r2SCAN+rVV10 run on BCl3 adsorbed on Si(100)-(2×1), with one H on each dimer atom, coverage 0.85 per nm², intact finished: shortest nonbonded distance from adsorbate B to surface H = 2.57 Å, largest change in B-Cl bond length on adsorption = 0.004 Å